First-principles data

[r²SCAN+rVV10//rev-vdW-DF2] the reaction 3/2 [RhCl(CO)2]2(g) + 11 SiH3Cl(g) → Rh3Si4(s) + 7 SiCl2(g) + 6 CO(g) + 33/2 H2(g) (remark: this method missed its lab check, putting depositions too far uphill): electronic reaction energy ΔEr = 8.65 eV, ΔG_rxn (200 °C, each gas at 1 bar) = -2.67 eV, ΔG_rxn (300 °C, each gas at 1 bar) = -4.76 eV, ΔG_rxn (400 °C, each gas at 1 bar) = -6.87 eV
[CCSD(T)//ωB97X-D3(BJ)] gas-phase dissociative ionization e⁻ + BMe2Br → BMeBr⁺ + CH3 + 2 e⁻ (remark: not checked against measurements): thermochemical onset at 0 K = 11.08 eV
[DFT-HSE06] near-interfacial H_i defect in an a-ZrO2/a-Al2O3 stack, 0.6 Å into the amorphous Al2O3 from interface 1, bonded to 1 O at charge +1, bonded to 1 Al + 1 Zr at charge -1 (remark: one site in one model; a metastable level; the H stays a proton, with its electrons on the stack's own atoms; this method missed its lab check; includes rebonding): vertical transition level relative to the a-ZrO2 valence band maximum, q = -1 → 0 = 0.50 eV, relaxation energy after the vertical transition from charge -1 to 0 = 2.45 eV, mass-weighted structural difference between the equilibrium geometries in charge states 0 and -1 = 5.9 amu^½ Å
[transition-state theory on optB88-vdW//r²SCAN+rVV10] clean Cu(111), reaction Hf(NMe2)4 → Hf(NMe2)3* + NMe2* (Hf(NMe2)4 = tetrakis(dimethylamido)hafnium) at a full inhibitor layer of HCOOH (bound by HCOOH → CHO2* + ½ H2; 6.7 per nm²), 1.48 nm² cell, gas at 10 Pa (remark: not checked against measurements; a lower path may exist; the inhibitors move aside, over an unknown barrier; the product can fall back, so it assumes a further step that takes 1 s; with estimated vibrations): log10 of the net turnover frequency in s⁻¹ at 150 °C, neglecting competing reactions = -3.3, log10 of the net turnover frequency in s⁻¹ at 250 °C, neglecting competing reactions = -6.2, log10 of the net turnover frequency in s⁻¹ at 350 °C, neglecting competing reactions = -8.1
[RPBE//rev-vdW-DF2] the reaction CH3C(N)NH2* → CH3C(N)NH* + H* on Co(0001) (remark: not checked against measurements): ΔEr (each adsorbed species calculated separately) = 0.21 eV
[r²SCAN+rVV10 with its own Born charges and ε∞] rutile TiO2 with 2 La for Ti and 1 O vacancy in 8 formula units, lowest arrangement found, stress-free, space group P1, the ideal rutile cell's axes a ≤ b, single domain at 0 K and fixed strain (remark: this method missed its lab check; the rutile cell is probably only metastable; the rutile cell is partly reconstructed; undoped rutile TiO2 comes out much too soft): a-axis static dielectric constant = 21.8, b-axis static dielectric constant = 22.4, εc(0) = 24.3
[DFT-PBEsol] Al3V (vanadium trialuminide) (I4/mmm, tetragonal), aluminum-on-vanadium-site plus vanadium monovacancy pair, D022 structure (remark: the same calculation in r2SCAN missed its lab check on diffusion in compounds; uses lower magnetic states in which it wasn't relaxed): Em in the basal plane = 3.65 eV, sum of defect formation energy and basal-plane migration barrier, stoichiometric crystal at 300 °C = 6.72 eV, activation energy for migration along [001] = 4.55 eV, activation enthalpy for diffusion parallel to c, ΔHf + ΔHm, at stoichiometry and 300 °C = 7.63 eV, Em (∥ c) from the lowest metastable minimum on the path = 4.24 eV
[r²SCAN+rVV10] α-quartz SiO2(0001) with 9.7 geminal silanols per nm², after adsorbing 0.7 HCl per nm², 1.44 nm² cell: average Bader charge on added H atoms coordinated to 1 Cl = 0.42 e, mean bonded H-Cl interatomic distance, added H attached to 1 Cl = 1.333 Å
[B2GP-PLYP-D3(BJ)//ωB97X-D3(BJ)] the gas-phase dissociative ionization e⁻ + WOCl2 → WCl2⁺ + O + 2 e⁻ (remark: not checked against measurements; a ground state's spin is unsure): thermochemical onset at 0 K = 15.81 eV
[DFT-HSE06] tetragonal perovskite barium titanate, copper-for-titanium substitution (remark: the perfect host is probably unstable at 0 K; a further charge may be stable; this method missed its lab check): maximum stable charge state = 0.00 e, lowest stable charge state = -3 e
[DFT-r2SCAN] wurtzite gallium nitride (P63mc, hexagonal), interstitial fluorine atom, charge +1, C1 symmetry, local vibrational mode: the 2nd highest of 2, in a phonon gap: fraction of the mode's kinetic energy on one N atom 1.52 Å from the defect F atom = 0.39, fraction of the mode's kinetic energy localized on the defect's F atom = 0.38, fraction of the mode's kinetic energy on a Ga atom 1.92 Å from the defect's F atom = 0.13, angle between the c axis and the displacement of the defect F atom = 25 degrees
[ωB97M-V//ωB97X-D3(BJ)] gaseous SiCl3(StBu), name: (tert-butanethiolato)trichlorosilane: cation energy change on optimisation from the neutral molecule's geometry = -0.39 eV
[B2GP-PLYP-D3(BJ)//ωB97X-D3(BJ)] vapor-phase elimination of atomic O from OsO3F2 to give OsO2F2 (remark: not checked against measurements): bond dissociation energy at 0 K = 3.97 eV
[DFT-PBEsol] (Hf, C)-codoped rock-salt Al0.75Sc0.25N with 8.33% of the cations replaced by Hf and 8.33% of the anions by C, stress-free, one quasi-random Al32Sc12Hf4C4N44 cell (remark: the same calculation in r2SCAN+rVV10 missed its lab check): energy referenced to the wurtzite polymorph = 56.8 meV per formula unit
[r²SCAN+rVV10] Ir3 cluster on Pt(111), unreacted with the surface (remark: this method missed its lab check; the program warned about an electronic state): energy of the heaped or upright form less the flat-lying form = 1.12 eV
[LAK on r²SCAN geometries] amorphous mixed oxide of indium, gallium and zinc in the atomic proportions 3:2:1, O atom (bonded to 2 In, 1 Ga and 1 Zn; 2.43 Å from the defect) at an O vacancy (charge +2; the missing O was bonded to 3 In and 1 Ga; nearest metals Ga at 2.1 Å, In at 2.3 Å, In at 2.4 Å, In at 2.8 Å and Zn at 2.9 Å) (remark: such values missed their lab check; a learned potential made the glass; includes a lasting rearrangement of the glass; the sign means little, as η is near 1): ¹⁷O quadrupole coupling constant (C_Q) = -2.85 MHz
[DFT-PBEsol] N1 P1 V3 (Cmcm, orthorhombic): a-axis lattice constant = 3.0738 Å, b-axis lattice constant = 9.5984 Å, length of lattice vector c = 7.3176 Å
[r²SCAN ΔSCF on r²SCAN+rVV10 geometries] gaseous (cyclopentadienyl)tris(dimethylamido)titanium (TiCp(NMe2)3), Ti atom (bonded to 3 N and 5 C), isolated molecule (remark: less sure for a transition metal in a compound): Ti 2p3/2 core-level shift with respect to Ti bound to 4 Cl atoms in gaseous TiCl4 = -4.24 eV, Ti 2p3/2 initial-state shift vs. Ti bound to 4 Cl in TiCl4(g) = -3.49 eV, final-state effect on the Ti 2p3/2 core-electron binding energy shift from Ti bonded to 4 Cl in gaseous TiCl4 = -0.75 eV
[a collision-limit estimate on CCSD(T)//PBE0-D3(BJ)] gas-phase reaction TiCpBr3 → TiCpBr2 + Br (remark: not checked against measurements): log10 k∞ (s⁻¹), upper bound, 200 °C = -15.8, log10 k∞ (s⁻¹), upper bound, 300 °C = -10.2, log10 k∞ (s⁻¹), upper bound, 400 °C = -6.2
[DFT-HSE06] N dangling bond (backed by two Si) with added H near the interface of SiO2 on Si3N4, 6.6 Å into the amorphous Si3N4 from interface 2 (remark: one site in one model): total spin magnetic moment (q = +1) = 1 μ_B, Hirshfeld spin population of the most spin-polarized atom, N, charge state +1 = 0.42 μ_B
[DFT-PBEsol] Mo (Im-3m), randomly placed Si atoms on Mo sites, 12.0 per 100 lattice sites: minimum interatomic distance r_min for Si-Si pairs = 2.67 Å, shortest Si–Mo distance = 2.59 Å, minimum interatomic distance r_min for Mo-Mo pairs = 2.58 Å
[r²SCAN+rVV10] (100) surface of Si0.5Ge0.5 in the 2×1 reconstruction with one F at each end of every dimer, etch step (*Ge)(*Si)SiF2 + HF(g) → (*Ge)SiF3 + *SiH (HF breaking the Si-Si back bond; once the site has reacted with 1 F2), at the Si that starts bonded to F at 1.59, F at 1.59, Si at 2.34 and Ge at 2.38 Å, whose 2.34 Å bond breaks, 1.22 nm² cell (remark: one random arrangement of the alloy): new Si-F bond length in the product = 1.59 Å, new Si-H bond length in the product = 1.49 Å
[PBEsol on rescaled r²SCAN geometries] VC (vanadium carbide) (Fm-3m, cubic), hydrogen trapped by the vanadium vacancy (remark: not checked against measurements; run without spin, though r2SCAN would give the crystal moments; the lone vacancy reconstructs, with host C displaced off the lattice sites): log₁₀ cv for 50% H trapping at 100 °C (cv in vacancies per host atom) = -29.0, log₁₀ cv for 50% H trapping at 400 °C (cv in vacancies per host atom) = -16.0, log₁₀ cv for 50% H trapping at 800 °C (cv in vacancies per host atom) = -10.0
[DFT-r2SCAN] F on O's site in amorphous InGaZnO4 (cooled at 270 K/ps), at an O site originally bonded to Zn at 1.93 Å, In at 2.06 Å, In at 2.13 Å, Fermi level at the conduction band minimum, against ½F2 and ½O2 (remark: a learned potential made the glass; not checked against measurements; one site in one model; in a larger cell the conduction band may take its electrons): defect formation energy E^f[X^q] for q = -1 = 0.67 eV
[ωB97M-V/SMD//B3LYP-D4] aqueous Ga(OH)2(H2O)-NHGa(OH)2(H2O) + NH3 reaction (Ga–N cleavage, GaN cluster model), 3 further explicit waters, etchant at 1 mol/L, a path on which the metal first binds the new group (remark: this method missed its lab check; includes the metal's uptake of water; the metal may hold too few waters; forms with a further bridge, which can be much lower, were left out): ΔG of the reactant complex vs. separated reactants (25 °C) = -20.0 kJ/mol, ΔG‡(TS1) vs. separated reactants (Ga–N formation, 25 °C) = 18.4 kJ/mol, ΔG of the intermediate vs. separated reactants (bond intact, new ligand other than H2O on the metal, 25 °C) = -15.2 kJ/mol, Gibbs energy at 25 °C of the second transition state, where the gallium–nitrogen bond breaks, referenced to infinitely separated reactants = 37.0 kJ/mol, ΔG of the product complex vs. separated reactants (25 °C) = -29.7 kJ/mol
[rev-vdW-DF2//r²SCAN+rVV10] amorphous TiO2 surface bearing 4.1 OH groups per nm², reaction [C4H9S]* + MoO2Cl2 → Cl* + [C4H9S]MoO2Cl at a full inhibitor layer of butanethiol (bound by BuSH + OH* → C4H9S* + H2O; 2.7 per nm²), 1.46 nm² cell (remark: not checked against measurements; one patch of a glass that a learned potential made): reaction energy to the fully separated products, referenced to the separated reactants = 0.05 eV
[PBEsol on HSE06 geometries] monoclinic HfO2 (P21/c), interstitial Ni, charge +3, spin 1/2, about C1 symmetry, nucleus: Ni with 4 O at 1.83 Å and 2 Hf at 2.56 to 2.61 Å, part of the defect and with the most spin (remark: transition-metal guests' couplings missed their lab check; the orbital term is left out, and may be large): ⁶¹Ni anisotropic hyperfine interaction constant b (A∥ = a + 2b) = -51.3 MHz
[r²SCAN+rVV10] polar o-Hf0.5Zr0.5O2 with 9.38% of the cations replaced by Ge, stress-free, one quasi-random Zr15Hf14Ge3O64 cell, uniform polarization reversal with the polar and spacer layers swapping roles (remark: this method missed its lab check; another path to the same state is lower; real films switch at far lower fields): forward intrinsic coercive field (maximum-slope estimate from the switching path) = 8.1 MV/cm, Ec,int from the path's maximum slope, backward direction = 8.8 MV/cm
[transition-state theory on r²SCAN+rVV10] amorphous Ta2O5 surface bearing 4.7 OH groups per nm², bis(ethylcyclopentadienyl)ruthenium adsorbed on a full inhibitor layer of aniline (bound by aniline + OH* → C6H6N* + H2O; 3.9 per nm²), 1.27 nm² cell, gas at 10 Pa (remark: not checked against measurements; one patch of a glass that a learned potential made; the slab has a lower form; with estimated vibrations): log10 θ_mol,eq (fractional, non-reactive) at 250 °C = -8.4
[scalar-relativistic Hartree-Fock] isolated system of one neutral cobalt atom and one neutral technetium atom, lowest electronic state found, relative to the separate atoms (remark: not checked against measurements): E_int at R = 0.6 Å = 1006.5 eV, E_int at R = 0.7 Å = 539.9 eV, E_int at R = 0.8 Å = 303.5 eV, E_int at R = 0.9 Å = 178.8 eV, E_int at R = 1 Å = 109.4 eV, E_int at R = 1.1 Å = 68.26 eV
[LAK on r²SCAN geometries] amorphous In-Ga-O with In:Ga = 1:1, In atom (bonded to 4 O and 1 H; to 5 O without the defect; 1.94 Å from the defect) at an O vacancy holding one H (charge +1; as H on metal; the missing O was bonded to 2 In and 1 Ga; nearest metals Ga at 1.7 Å, In at 2.1 Å, In at 2.8 Å, Ga at 3.1 Å and Ga at 3.2 Å) (remark: such values missed their lab check, which had only other elements; a learned potential made the glass): indium-115 quadrupolar coupling C_Q = 173 MHz
[DFT-r2SCAN] NbAs (niobium arsenide) (I41md, tetragonal), freestanding (001) thin film (t = 1.18 nm), 8 atomic layers, unlike faces with the top one Nb-terminated, with 8.3 O atoms/nm² adsorbed in an ordered layer on the top face: separation of atomic planes 1 and 2 from the top after relaxation = 1.208 Å, separation of atomic planes 2 and 3 from the top after relaxation = 1.915 Å, separation of atomic planes 3 and 4 from the top after relaxation = 1.001 Å